DFT results

According to scalar-relativistic CCSD(T), an isolated pair of neutral Ne and Zr atoms (lowest electronic state found, relative to the separate atoms) (remark: not checked against measurements) has an E_int at R = 1.5 Å of 8.713 eV, an E_int at R = 1.6 Å of 5.805 eV, an E_int at R = 1.8 Å of 2.598 eV, an E_int at R = 2 Å of 1.233 eV, an E_int at R = 2.2 Å of 0.724 eV and an E_int at R = 2.4 Å of 0.463 eV.
According to scalar-relativistic LDA, an isolated pair of neutral Be and Cs atoms (lowest electronic state found, relative to the separate atoms) (remark: not checked against measurements) has an E_int at R = 2.6 Å of 0.300 eV, an E_int at R = 2.8 Å of 0.075 eV, an E_int at R = 3 Å of -0.160 eV and an E_int at R = 3.25 Å of -0.347 eV.
At the scalar-relativistic ωB97M-V level, an isolated pair of neutral Ta and Tl atoms (lowest electronic state found, relative to the separate atoms) (remark: not checked against measurements; lacks spin-orbit coupling, which matters here) shows an E_int at R = 1.2 Å of 138.3 eV, an E_int at R = 1.3 Å of 91.39 eV, an E_int at R = 1.4 Å of 61.05 eV, an E_int at R = 1.5 Å of 41.03 eV, an E_int at R = 1.6 Å of 27.66 eV and an E_int at R = 1.8 Å of 12.27 eV.
At the scalar-relativistic MP2 level, an isolated pair of neutral B and Al atoms (lowest electronic state found, relative to the separate atoms) (remark: not checked against measurements) shows an E_int at R = 0.07 Å of 8518.4 eV, an E_int at R = 0.1 Å of 5077.6 eV, an E_int at R = 0.125 Å of 3567.5 eV, an E_int at R = 0.15 Å of 2629.1 eV, an E_int at R = 0.2 Å of 1590.6 eV and an E_int at R = 0.25 Å of 1068.7 eV.
According to scalar-relativistic ωB97M-V, an isolated pair of neutral H and Al atoms (lowest electronic state found, relative to the separate atoms) (remark: not checked against measurements) has an E_int at R = 0.6 Å of 32.86 eV, an E_int at R = 0.7 Å of 20.57 eV, an E_int at R = 0.8 Å of 12.22 eV, an E_int at R = 0.9 Å of 6.596 eV, an E_int at R = 1 Å of 2.853 eV and an E_int at R = 1.1 Å of 0.397 eV.
At the scalar-relativistic PBE0 level, an isolated pair of neutral Xe and Re atoms (lowest electronic state found, relative to the separate atoms) (remark: not checked against measurements; lacks spin-orbit coupling, which matters here) shows an E_int at R = 1.2 Å of 141.8 eV, an E_int at R = 1.3 Å of 95.33 eV, an E_int at R = 1.4 Å of 64.27 eV, an E_int at R = 1.5 Å of 43.21 eV, an E_int at R = 1.6 Å of 29.23 eV and an E_int at R = 1.8 Å of 13.70 eV.
At the scalar-relativistic CCSD(T) level, the aluminum–barium neutral-atom pair in isolation (lowest electronic state found, relative to the separated-atom limit) (remark: not checked against measurements) shows an E_int at R = 2.4 Å of 1.056 eV and an E_int at R = 2.6 Å of 0.221 eV.
At the scalar-relativistic ωB97M-V level, an isolated pair of neutral In and Hg atoms (lowest electronic state found, relative to the separate atoms) (remark: not checked against measurements) shows an E_int at R = 1.5 Å of 40.71 eV, an E_int at R = 1.6 Å of 26.74 eV, an E_int at R = 1.8 Å of 11.51 eV, an E_int at R = 2 Å of 4.848 eV, an E_int at R = 2.2 Å of 1.912 eV and an E_int at R = 2.4 Å of 0.631 eV.
At the scalar-relativistic LDA level, an isolated pair of neutral Mn and Ta atoms (lowest electronic state found, relative to the separate atoms) (remark: not checked against measurements; lacks spin-orbit coupling, which matters here) shows an E_int at R = 1 Å of 114.2 eV, an E_int at R = 1.1 Å of 63.68 eV, an E_int at R = 1.2 Å of 33.68 eV, an E_int at R = 1.3 Å of 15.83 eV, an E_int at R = 1.4 Å of 5.457 eV and an E_int at R = 1.5 Å of -0.313 eV.
According to scalar-relativistic Hartree-Fock, the helium–hafnium neutral-atom pair in isolation (lowest electronic state found, relative to the separated-atom limit) (remark: not checked against measurements) has an E_int at R = 0.35 Å of 655.3 eV, an E_int at R = 0.4 Å of 463.7 eV, an E_int at R = 0.45 Å of 335.5 eV and an E_int at R = 0.5 Å of 246.6 eV.
At the scalar-relativistic LDA level, the chlorine–osmium neutral-atom pair in isolation (lowest electronic state found, relative to the separated-atom limit) (remark: not checked against measurements; lacks spin-orbit coupling, which matters here) shows an E_int at R = 1.6 Å of 2.272 eV, an E_int at R = 1.8 Å of -2.913 eV and an E_int at R = 2 Å of -4.430 eV.
At the scalar-relativistic Hartree-Fock level, the barium–hafnium neutral-atom pair in isolation (lowest electronic state found, relative to the separated-atom limit) (remark: not checked against measurements; lacks spin-orbit coupling, which matters here) shows an E_int at R = 1.8 Å of 16.20 eV, an E_int at R = 2 Å of 7.960 eV, an E_int at R = 2.2 Å of 4.038 eV, an E_int at R = 2.4 Å of 2.138 eV and an E_int at R = 2.6 Å of 1.091 eV.